Calculated properties

compound & system & method & remark & ω$_{max}$ of H (harmonic) [cm⁻¹] & net Bader charge of H [e] \\
\hline
H at an interstitial site in a-InGaZnO$_4$ & charge -1, with H bonded to In at 1.73 Å, Ga at 1.89 Å, and 2.35 Å from the nearest O & DFT (r2SCAN) & a learned potential made the glass; this method's wavenumbers just missed their lab check & 1886 & -0.40 \\